{"formula": "Cs3RbK2Au3Cl3", "sg": "Cm, monoclinic", "xc": "r2SCAN meta-GGA", "mean nearest-neighbour (NN) distance of rubidium for a coordination number of 6 [Å]": 3.390, "mean nearest-neighbour (NN) distance of potassium for a coordination number of 6 [Å]": 3.304}
{"formula": "RbTlPdF3Br", "sg": "Pm, monoclinic", "xc": "HSE06 hybrid DFT", "mean nearest-neighbour (NN) distance of rubidium for a coordination number of 6 [Å]": 2.931, "mean nearest-neighbour (NN) distance of thallium for a coordination number of 6 [Å]": 2.979}